GdTh5 in Cmmm, (100) surface by r²SCAN → surface energy 1.13 J/m2
AlGePo in R$\bar{3}$m, No. 166 by HSE06 → theoretical band gap 0.61 eV